Simulation summary

Formula; Space group; Functional; Result
EuRu2Si2; I4/mmm; r2SCAN; "fractional change in magnetic moment per fractional change in volume -0.04; bulk modulus −V(∂P/∂V) 107 GPa"
CoNiIrGa; F-43m; r2SCAN; density of states at the Fermi level 0.49 per eV per atom
Ir2Zn3Sn2; P63/mmc; r2SCAN; "intraband plasma frequency 5.38 eV; √⟨v_F²⟩ 6.91 ×10⁵ m/s; product of resistivity and mean free path 12.2 ×10⁻¹⁶ Ω m²; smallest intraband plasma frequency 3.95 eV; plasma frequency along the direction where it is highest 5.96 eV; product of bulk resistivity and mean free path (ρ0λ) along the optimal axis 10.0 ×10⁻¹⁶ Ω m²"
K2Mo2O3(O2)4·4H2O; P-1; r2SCAN shifted to the HSE06 gap; "refractive index n for 589 nm light polarised at 50° to the c axis 1.74; refractive index n for 589 nm light polarised at 40° to the c axis 1.77; n (λ = 589 nm, E at 32° to b) 1.80"
BaMgAl3; I-4m2; r2SCAN; "barium electric field gradient (Vzz) 4.74 ×10²¹ V/m²; EFG asymmetry parameter η at the Ba site 0.00; magnitude of e²qQ/h at the Ba site 27.1 MHz; Ba NQR frequency ν_NQR (highest line) 13.5 MHz; magnesium electric field gradient (Vzz) -1.24 ×10²¹ V/m²; EFG asymmetry parameter η at the Mg site 0.00"
Bi2SiO5; C2/c; r2SCAN shifted to the HSE06 gap+SOC; "threshold energy for direct absorption of 1 per micrometer 3.79 eV; computed absorption onset relative to the band gap 0.04 eV; threshold energy for direct absorption of 10 per micrometer 3.98 eV; optical absorption coefficient for vertical transitions at a wavelength of 589 nm 0.00 per μm; η_max of an ideal 0.5 μm thick solar cell (direct transitions only) 0.3 %"
Rb2MoO4; C2/m; r2SCAN+SOC; "spin splitting of the valence band 0.00 meV; coefficient α of the SOC-induced valence-band spin splitting 0.00 eV Å; conduction band spin-splitting energy 0.00 meV; spin-splitting strength α in the conduction band 0.00 eV Å"
KV3O8; P21/m; r2SCAN; "n-type DOS effective mass 4.5 mₑ; effective DOS Nc (T = 300 K) 2.4e+20 per cm³; energy separation between the two lowest conduction bands 0.31 eV; hole effective mass mp* 7.6 mₑ; valence-band density-of-states effective mass 7.2 mₑ; effective valence band density of states (300 K) 4.8e+20 per cm³"
Fe3Ir2Pd; P4/mmm; r2SCAN; volume 13 Å3/atom
SrSn(SO4)2; P-3; r2SCAN; volume 16 Å3/atom
TlCmTe2; R-3m; r2SCAN+rVV10; "6s-projected electron count per Tl site in the occupied bands 1.9; occupied Tl 6s band centre relative to the VBM -5.17 eV; 6p-projected electron count per Tl site in the occupied bands 1.0; per-atom curium 6d orbital population (occupied states) 1.9; per-atom curium 5f orbital population (occupied states) 7.1; occupied Cm 5f band center relative to the VBM -3.89 eV"
KNaYF5; C2/c; r2SCAN; electron effective mass 0.64 mₑ
Sn3B4O9; P21/c; r2SCAN; "average atomic basin volume of tin from Bader analysis 27.2 Å³; average atomic basin volume of boron from Bader analysis 1.3 Å³; average atomic basin volume of oxygen from Bader analysis 13.8 Å³"
RbNaAgSb; P21/m; r2SCAN+rVV10; formation enthalpy -0.4 eV atom⁻¹
CaH2P4O12; P21/c; r2SCAN; electron effective mass 0.56 mₑ
Mn2VI6; C2/m; r2SCAN+U+rVV10; "valence-band density-of-states effective mass 2.0 mₑ; effective valence band density of states (300 K) 7e+19 per cm³; splitting between the top valence band and the next same-spin band 0.07 eV"
La3MnBi5; P63/mcm; r2SCAN+SOC; "orbital magnetic moment of manganese with spins along c 0.094 μB; orbital magnetic moment of manganese with spins along the a axis 0.091 μB"
RbCrSnSe4; Pm; r2SCAN+rVV10 shifted to the HSE06 gap; "refractive index n for 589 nm light polarised normal to (001) 2.66; n (E ∥ b, λ = 589 nm) 3.11; n (E ∥ a, λ = 589 nm) 3.14"
CsCu2TcCl8; C2/m; r2SCAN+rVV10; volume 26 Å3/atom
Y2Zn5Ga; Cmcm; r2SCAN; "4d-projected local density of states at the Fermi level per eV per yttrium atom 0.91; 3d-projected local density of states at the Fermi level per eV per zinc atom 0.010; 4s-projected local density of states at the Fermi level per eV per gallium atom 0.017; 4p-projected local density of states at the Fermi level per eV per gallium atom 0.53"
PaInGe2; P4/mmm; HSE06; computed band gap 0.0 eV
Ta3MoMn2; P4/mmm; r2SCAN; "stiffness matrix element C11 423 GPa; stiffness matrix element C12 156 GPa; stiffness matrix element C13 147 GPa; stiffness matrix element C33 442 GPa; stiffness matrix element C44 73.9 GPa; stiffness matrix element C66 82.4 GPa"
K3Ag2FeCl9; C2/m; HSE06; computed band gap 0.0 eV
Sc2MoMn3; C2/m; r2SCAN; "intraband plasma frequency 1.71 eV; √⟨v_F²⟩ 1.45 ×10⁵ m/s; product of resistivity and mean free path 27.3 ×10⁻¹⁶ Ω m²; smallest intraband plasma frequency 1.37 eV; plasma frequency along the direction where it is highest 1.93 eV; product of bulk resistivity and mean free path (ρ0λ) along the optimal axis 22.8 ×10⁻¹⁶ Ω m²"
Rb3BaPu2O9; Cm; r2SCAN; "n-type DOS effective mass 6.4 mₑ; effective DOS Nc (T = 300 K) 4.1e+20 per cm³; splitting between the lowest CB and the next like-spin CB 0.06 eV; hole effective mass mp* 25 mₑ; valence-band density-of-states effective mass 15 mₑ; effective valence band density of states (300 K) 1.4e+21 per cm³"
CsBi; P21/c; r2SCAN+rVV10; "E_hull 0.0 meV/atom; cohesive energy 2.20 eV atom⁻¹; crystallographic density Dx 5.89 g/cc; E_form (SOC) -0.556 eV atom⁻¹"
Sc3SnCN; P-3m1; r2SCAN; "imaginary part of the interband dielectric function at 3 eV 9.7; imaginary part of the interband dielectric function at 5 eV 7.1"
ordered In0.25Ga0.75; P63/mmc; r2SCAN; "lightness in the CIE L*a*b* color space 98; CIELAB red-green coordinate a* 0.00; b* 0.00; CIELAB chroma C* 0.00"
RbHI3; C2/m; r2SCAN+rVV10; "magnitude of e²qQ/h at the H site 0.066 MHz; H NQR frequency ν_NQR (highest line) 0.050 MHz"
YPtGa4; P-1; r2SCAN; computed electronic band gap Eg with SOC included 0.00 eV
BaYCrO4; Pnma; r2SCAN+U; "effective mass of holes in the b direction 5.9 mₑ; effective hole mass along the crystallographic c axis 9.9 mₑ"
RbFeBr4; P21/m; r2SCAN+U+rVV10; splitting between the top valence band and the next same-spin band 0.08 eV